Computed values

* Si: silicon with 3 B and 1 Ga added, and 3 Si removed, in charge state −1, structure a9f2c8: PBEsol energy change from the start -0.94 eV
* Ge: germanium with 2 C and 1 N added, and 4 Ge removed, in charge state −1, structure 1f0c9b: PBEsol energy change from the start 1.05 eV